Within PET-OMat-S (machine-learned potential), InAl2P2N (No. 119) is found to have a bulk modulus B of 92 GPa.
TiAu2Sn (No. 123) was studied in PET-OMAD-S (machine-learned potential), where its bulk modulus B equals 127 GPa.
Within PET-OMAD-S (machine-learned potential), Hf4CuGeC2 (P-6m2) is found to have a bulk modulus B of 146 GPa.
Within rVV10, W2MoS5Se (No. 8) is found to have a bulk modulus B of 57 GPa.